Simulation summary

compound	case	method	remark	result
amorphous HfO₂ with 6.7 OH/nm²	tetrakis(dimethylamido)hafnium adsorbed on a full inhibitor layer of benzoic acid (bound by PhCOOH + OH* → C7H5O2* + H2O; 5.0 per nm²), less one molecule per cell,, surface cell area 1.19 nm²	transition-state theory on HSE06-D3(BJ)//r²SCAN+rVV10	not checked against measurements; one patch of a glass that a learned potential made; with estimated vibrations	Arrhenius Ea for molecular desorption at 250 °C 0.69 eV; 150 °C rate constant for desorption as the intact molecule, as log10(k/s⁻¹) 10.9; 250 °C rate constant for desorption as the intact molecule, as log10(k/s⁻¹) 12.5
bare (110) face of tungsten	triethylaluminium adsorbed on a full inhibitor layer of aniline (bound by aniline → C6H6N* + ½ H2; 2.7 per nm²), surface cell area 1.48 nm²	transition-state theory on optB88-vdW//r²SCAN+rVV10	not checked against measurements; with estimated vibrations	Arrhenius Ea for molecular desorption at 250 °C 1.41 eV; 150 °C rate constant for desorption as the intact molecule, as log10(k/s⁻¹) 3.6; 250 °C rate constant for desorption as the intact molecule, as log10(k/s⁻¹) 6.8; 350 °C rate constant for desorption as the intact molecule, as log10(k/s⁻¹) 9.0